First-principles data

the reaction Mo(N(CH3)2)4(NH2)* → Mo(N(CH3)2)3(NH2)* + N(CH3)2* on Mo/N-terminated β-Mo2N(001) was studied in rev-vdW-DF2, where its molybdenum-nitrogen distance in the activated complex (bond being broken) equals 3.46 Å, its ν‡ (magnitude of the imaginary frequency, fixed slab) equals 97 cm-1, its transition-state net Bader charge of the adsorbate equals -1.11 e and its ZPE difference between transition state and initial state equals -0.01 eV.